Simulation summary

Ca₃SSrTe₃ [Amm2]; PET-MAD-S 1.6 (machine-learned potential); volume 31.2 Å³ per atom